Computed values

formula & symmetry & case & method & remark & result & observed \\
\hline
Ag$_{6}$TeSe$_{6}$ & R-3m, No. 166 & - & HSE06 & - & E$_{form}$ -0.04 eV atom⁻¹ & - \\
ZnPbCdMgSe$_{4}$ & I-4, No. 82 & +1% uniaxial strain along [110] & PBEsol+D3 & - & computed minimum vertical band gap 2.021 eV & - \\
SnCsCO$_{3}$F & P-6m2, No. 187 & - & SevenNet-0 (machine-learned potential) & - & V/N 18.3 Å3/atom & - \\
Ga$_{3}$InAs$_{4}$ & Pmm2, No. 25 & -1% biaxial strain in the (010) plane & vdW-DF3-opt2 & - & E$_{strained}$ − E$_{unstrained}$ 2.020 meV atom⁻¹; avg. in-plane stress (+ = tension) -1.330 GPa & - \\
VMg$_{2}$O$_{4}$ & C2/m, No. 12 & - & HISS & - & computed energy band gap 4.46 eV & - \\
BSi$_{2}$As & I-42d, No. 122 & +1.5% biaxial strain in the (001) plane & HSE06 & - & V/N 16.5 Å3/atom & - \\
InGa$_{2}$Y$_{3}$N$_{6}$ & C2/m, No. 12 & - & r²SCAN & without LO-TO splitting & highest optical phonon frequency at Γ 669 cm-1 & - \\
4H-SiC & P6$_{3}$mc, No. 186 & -2.4% biaxial strain in the (0001) plane & r²SCAN & - & computed energy band gap 2.41 eV & unstrained SiC (4H, P63mc): band gap = 3.1 eV (298 K) \\
NbHfLaO$_{6}$ & P-31c, No. 163 & - & PBEsol & - & bulk modulus 140 GPa & - \\
Al$_{5}$Sb$_{3}$As$_{2}$ & Cm, No. 8 & +0.75% biaxial strain in the (001) plane & HSEsol & - & computed energy band gap 1.62 eV & - \\
CdRbKFCl$_{3}$ & Imm2, No. 44 & - & OFR2 & - & V/N 26.0 Å3/atom & - \\
Be$_{2}$PN$_{3}$ & Cmc2$_{1}$, No. 36 & at 5 GPa & PBEsol & - & computed energy band gap 4.73 eV & - \\